DFT results

* Nb2W5 (R-3m), (0001) surface, 19.3 Å film: optB88-vdW DOS within ~0.2 eV of E_F 0.675 states/eV per atom
* (0001)-oriented MgPd4Sn2 surface (R-3m), slab thickness = 7.2 Å: HISS (remark: doubtful) work function 4.43 eV
* W2NiIr3Co2 (Pm): DFT (r2SCAN) (remark: doubtful: the cells may be in different spin or electronic states, so their differences needn't come from the stated change) mean atomic volume 13.1 Å³/atom
* Ge5Si2C (Pm), Sb(Ge) (site 3 of 5), sublattice concentration 1/20: GFN1-xTB (tight binding) DOS within ~0.4 eV of E_F 0.217 states/eV per atom